Computed values

DFT (r2SCAN) predicts that AlPtYGe in Cmcm ((001) in-plane biaxial strain of -3%) has an average volume per atom of 18.8 Å^3/atom.
DFT (PBEsol) predicts that PdCo3Fe in P-1 (uniaxial strain ε = +1% along [010]) has an electronic DOS in a window of about ±0.4 eV centered on the Fermi energy of 1.055 states/eV per atom, a DOS spin polarization near EF of -57.14 %, a maximum atom-resolved spin moment of 2.696 μ_B, a total energy per atom referenced to zero strain of 0.818 meV/atom and an axial stress under uniaxial loading (tensile positive) of 2.229 GPa.
MACE-MPA-0 (machine-learned potential) predicts that Zr2PdLi3Al2 in P3m1 has an enthalpy of formation of -0.14 eV per atom.
BEEF-vdW gives Ni3Pd3Co4 in P3m1 (uniaxial strain ε = +2% along [11-20]) a net spin moment of 0.99 μ_B/atom.
DFT (PBEsol) predicts that Al2Ru3Mn in P4/mmm (remark: not the ground state) has an enthalpy of formation of -0.43 eV per atom.
DFT (PBEsol) predicts that Ga4V in Im-3m has a net spin moment of 0.13 μ_B/atom.
DFT (PBEsol) predicts that Ni5GaP in P4/mmm has an average volume per atom of 11.2 Å^3/atom.
hybrid DFT (HSE06) gives ordered Lu2Sn0.5Si0.5S in I-4m2 (in the unit cell of Y4SnSiS2) an electronic DOS in a window of about ±0.2 eV centered on the Fermi energy of 0.095 states/eV per atom.
DFT (PBEsol) gives Cu8RhCoPt4 in P2/m a ρ_calc of 13.48 g/cc, a ⟨dNN⟩ of 2.554 Å, an a-axis length of 4.572 Å, a lattice parameter b of 2.660 Å, a c-axis lattice parameter of 14.78 Å and a conventional-cell β of 96.28 deg.
DFT (LDA) predicts that SnCaC2O6 in R-3 (remark: without LO-TO splitting) has a highest optical phonon frequency at Γ of 1450 cm⁻¹.
hybrid DFT (HSE06) gives Sn7Pb7Si2 in P3m1 a computed energy gap of 0.00 eV.
MVS gives Ag5Se2Cl in C2/m an electron effective mass m* of 0.28 m₀.
DFT (PBEsol) predicts that Sc3Ni2Zn in P4/mmm has a wavenumber of the lowest-lying optical phonon at the Brillouin zone centre (negative if imaginary) of 93.67 cm⁻¹.
r2SCAN+D3(BJ) gives C7H5Br2NO2 in P-1 (uniaxial strain ε = +2% along [010]) a computed energy gap of 2.89 eV.
rev-vdW-DF2 predicts that PdSBr in C2/m (+3% biaxial strain in the (001) plane, other dimensions held) has a total energy per atom referenced to zero strain of 10.23 meV/atom and a half-trace of the in-plane stress tensor (compression negative) of 2.282 GPa.
SevenNet-0 (machine-learned potential) gives EuAgSF in P4/nmm a G_Hill of 21.44 GPa, a VRH-averaged elastic modulus E of 57.84 GPa, an elastic constant C11 of 105.8 GPa, an elastic constant C12 of 48.89 GPa, an elastic constant C13 of 47.27 GPa and an elastic constant C33 of 81.26 GPa.
DFT (r2SCAN) predicts that RePt3 in P63/mmc has a wavenumber of the lowest-lying optical phonon at the Brillouin zone centre (negative if imaginary) of 63.47 cm⁻¹.
PET-OMat-S (machine-learned potential) predicts that Ru4FeGa5 in P4/mmm has an enthalpy of formation of -0.21 eV per atom.
B1WC predicts that AgAlSiTe4 in I-4 (+2.4% uniaxial strain along [001], other dimensions held) has a computed smallest direct gap of 2.425 eV, a total energy per atom referenced to zero strain of 2.654 meV/atom and an axial stress under uniaxial loading (tensile positive) of 1.240 GPa.
PET-OMat-S (machine-learned potential) predicts that CuNi2Rh3 in P3m1 has an enthalpy of formation of 0.08 eV per atom.
r2SCAN+SOC predicts that MnNaAsO4 in I-4 has a maximum atom-resolved spin moment of 4.430 μ_B and a magnitude of the largest atomic orbital magnetic moment of 0.002 μ_B.
DFT (PBEsol) predicts that Co2WHf3Ge3 in Amm2 has an enthalpy of formation of -0.62 eV per atom.
r2SCAN+rVV10 gives MnScGe in P-62m an electronic DOS in a window of about ±0.2 eV centered on the Fermi energy of 0.577 states/eV per atom, a DOS spin polarization near EF of -25.39 % and a maximum atom-resolved spin moment of 3.789 μ_B.
PET-MAD-S 1.6 (machine-learned potential) predicts that SnAl2GaLa2 in Imm2 has an average volume per atom of 25.6 Å^3/atom.